First-principles data

PBE predicts that cubic Cs2F6LiMo (Fm-3m) (remark: doubtful: the cell is unstable against strain in DFT) has a second-order elastic constant C11 of 29.83 GPa, a second-order elastic constant C12 of 36.76 GPa and a second-order elastic constant C44 of 25.39 GPa.